Simulation summary

Q: What does ωB97M-V/SMD//B3LYP-D4 give for the aqueous oxidation of the Ge-Ge bond of GeH-Ge at a corner of a ten-atom cage cut from germanium and capped with H, as on a (111) face (a cluster model of germanium) by HO2⁻ (stepwise oxidation mechanism, 3 additional explicit waters, etchant concentration 1 mol/L) (remark: this method missed its lab check; no saddle was found, so a constrained structure stands in for it)?
A: The electronic energy of transition state 1 (germanium–oxygen bond formation) referenced to the infinitely separated reactants is 45.8 kJ mol⁻¹.

Task: estimate the rev-vdW-DF2 result for an ordered monolayer of the carboxylic acid C12H24O2 (R-COOH → RCOO* + ½ H2, R = undecyl) on bare Pt(111) (5 molecules per nm², 1 per cell).
Answer: total number of gauche linkages in the tails 0 per cell, average number of bonds formed with the substrate 2 per molecule and average length of the bonds between the molecule's oxygen and surface platinum 2.12 angstrom

Task: estimate the RPBE on rescaled PBEsol geometries result for the densely packed step exposing a triangular microfacet (step B) on the (111) facet of nickel in Fm-3m (non-reconstructed (553) vicinal slab, 1 ML step height, 9.2 Å terrace width) (remark: such dipoles came out smaller than the few measured ones).
Answer: electric dipole moment of one repeat length of step (positive for work function change ΔΦ < 0) 0.151 D

Task: estimate the r²SCAN + harmonic transition-state theory result for Cl migration by the interstitial mechanism in Ta2C in P-3m1 (at rest Cl takes a site of C and pushes that atom out, in the fastest direction, within the (001) plane, under 1 bar each of HCl and H2, as if the solution stayed dilute and no compound formed) (remark: not checked against measurements; the lowest interstitial has a host atom off its site, which may take a high barrier to reach; in the undisturbed crystal it would dissolve less, bind to vacancies more strongly and perhaps move faster; one saddle of the network is mostly a move of host atoms, with an assumed prefactor; one hop wasn't confirmed by a DFT saddle, so a barrier may be higher; reaching this path from the most stable site may cost more).
Answer: log10 P (permeability in atoms/m/s, T = 100 °C) -91.5, log10 P (permeability in atoms/m/s, T = 400 °C) -43.3 and log10 P (permeability in atoms/m/s, T = 800 °C) -20.9

Q: What does optB88-vdW//rev-vdW-DF2 give for adsorbed NH2NH on Ir(100) (remark: the same calculation in rev-vdW-DF2 missed its lab check)?
A: The formation energy referenced to gas-phase NH3 and H2 is 0.22 eV.

Task: estimate the hybrid DFT (HSE06) result for the Ag(i) defect in rhombohedral yttrium oxyfluoride in R-3m (Δμ_i = 0 for all elements, relative to the elemental phases) (remark: a lower state may be missing; not checked against measurements).
Answer: formation energy (E_F = E_g/2) 4.18 eV, favoured charge state with the Fermi energy at the middle of the band gap 1 e, formation energy at the VBM for charge state +1 0.86 eV and formation energy at the VBM for charge state -1 11.85 eV

Q: What does HSE06 ΔSCF on r²SCAN geometries give for an In atom (with a share of the trapped electrons; neighbours O at 2.16, 2.23 and 2.29 Å; nearest metal Zn at 2.89 Å; 2.73 Å from the defect) at interstitial H (charge -1; as a hydroxyl; nearest metals Zn at 2.5 Å, Zn at 2.6 Å, Ga at 2.7 Å, In at 2.7 Å and In at 2.8 Å) in a-InGaZnO (In:Ga:Zn = 5:1:6) (remark: not checked against measurements; a learned potential made the glass; it may ionize in a larger cell; metals trap two of the electrons, and in HSE06 such forms are almost never as stable as charge +1; includes a lasting rearrangement of the glass; without the cell's charged background, about 0.2 eV higher per unit of positive charge)?
A: The In 3d core-level binding energy shift relative to the In average in the defect-free film is -0.27 eV.

Task: estimate the LDA on r²SCAN+rVV10 geometries result for a free-standing (112) slab of tetragonal (P42/nmc) HfO2 with 8 cation layers (3 O replaced with 3 NH per face per 36 Å² surface unit cell, indices based on a 3.6 × 3.6 × 5.2 Å unit cell) (remark: not checked against measurements; the bare film is only metastable).
Answer: reaction energy relative to the bare film per O replaced by NH, with NH3 consumed and H2O released (negative if favorable) 0.754 eV

Q: What does ωB97M-V/SMD//B3LYP-D4 give for TS3 of OH⁻ attack on the Si-Si bond of the silicon cluster model SiH(SiH3)2-SiH3 in aqueous solution (no further explicit waters, etchant at 1 mol/L, associative path; at this point: H transfer)?
A: The intrinsic atomic orbital (IAO) charge on the Si center is 0.71 e and the charge of the departing Si atom in the intrinsic atomic orbital basis is 0.01 e.

Q: What does RPBE give for tantalum at the coincidence-lattice interface of iridium (111) with the nitrogen-terminated (111) face of TiN (areal solute density 1/1.02 nm⁻², commensurate 16:13 surface cells, θ = 13.9°, ε(TiN) = 0.8%, 0.8%) (remark: the same calculation in r2SCAN missed its lab check; an idealized interface, with no sites tried inside the TiN)?
A: The effect of solute on work of separation, per solute atom, Rice-Wang (positive = cohesion-enhancing, negative = embrittling), TiN-side fracture surface carrying the solute is 1.32 eV.

Task: estimate the ωB97X-D3(BJ) result for the product complex of the gas-phase ligand exchange RuF5 + SiH3N(CH3)2 → Ru(N(CH3)2)F4 + SiH3F (quartet).
Answer: r_Si–F (bond formed during the reaction) 1.68 angstrom and Mayer bond order of the Si–F bond formed in the reaction 0.77

Task: estimate the ωB97M-V//ωB97X-D3(BJ) result for the gas-phase dissociation Si(NMe2)2(OEt)⁺ → Si(NMe2)(OEt) + NMe2⁺ (rearranged) (remark: not checked against measurements).
Answer: 0 K dissociation energy 2.38 eV

Q: What does ωB97M-V/SMD//B3LYP-D4 give for the Si–Si bond-breaking reaction of F⁻ with Si(OH)3-Si(SiH3)(GeH3)2, a cluster model for SiGe, in water (associative pathway, 3 additional explicit waters, etchant concentration 1 mol/L) (remark: this method missed its lab check)?
A: The ΔG(separated reactants → reactant complex) at 25 °C is 15.3 kJ mol⁻¹, the G_rel of the 1st TS (forming Si–F bond, 25 °C, zero at separated reactants) is 36.4 kJ mol⁻¹, the G_rel of the 1st intermediate (adduct, T = 25 °C, referenced to separated reactants) is 20.2 kJ mol⁻¹, the ΔG‡ of TS2 (Si–Si scission, 25 °C) measured from the separated reactants is 29.7 kJ mol⁻¹, the second-intermediate free energy referenced to the free reactants (bond broken, entering group bonded to the centre, 25 °C) is -11.2 kJ mol⁻¹ and the ΔG(separated reactants → H-transfer TS3) at 25 °C is 11.5 kJ mol⁻¹.

Q: What does DFT (r2SCAN) give for Hf on Al's site next to interstitial N in wurtzite AlN in P63mc (charge -2) (remark: such values missed their lab check, which had only other elements)?
A: The initial-state Al 2p BE shift vs. the perfect crystal (avg. of 2 atoms, 2.2 Å from defect center) is -1.05 eV, the initial-state Al 2p BE shift vs. the perfect crystal (avg. of 2 atoms, 2.3 Å from defect center) is -1.02 eV, the Al 2p initial-state CLS (binding-energy scale, perfect-crystal reference) of one atom at a distance of 3.0 Å from the defect centre is -1.15 eV, the Al 2p initial-state CLS (binding-energy scale, perfect-crystal reference) of one atom at a distance of 3.3 Å from the defect centre is -0.87 eV, the Al 2p initial-state CLS (binding-energy scale, perfect-crystal reference) of one atom at a distance of 3.5 Å from the defect centre is -1.45 eV and the Al 2p initial-state CLS (binding-energy scale, perfect-crystal reference) of one atom at a distance of 4.7 Å from the defect centre is -1.67 eV.

Q: What does RPBE//r²SCAN+rVV10 give for the reaction O(surface) + H2S(g) → S(surface) + H2O(g) on initially bare rutile TiO2(110), after replacing 5.2 O per nm² by S (1.15 nm² cell) (remark: not checked against measurements; sensitive to the slab's thickness)?
A: The average reaction energy from zero to this coverage is 0.86 eV and the mean ΔE_rxn from 3.5 nm⁻² up to this coverage is 0.98 eV.

Q: What does rev-vdW-DF2 give for the reaction Ru(tmm)(CO)3* → Ru(CH2C(CH)CH2)(CO)3* + H* on Al-terminated RuAl(100) precovered with 16.1 H per nm² (1.61 nm² cell, tmm: trimethylenemethane)?
A: The length of the breaking C-H bond in the transition state is 1.69 angstrom, the ν_imag of the transition state (magnitude, slab frozen) is 840 cm⁻¹, the net Bader charge of the adsorbate at the transition state is -2.09 e and the zero-point energy contribution to the forward activation barrier is -0.21 eV.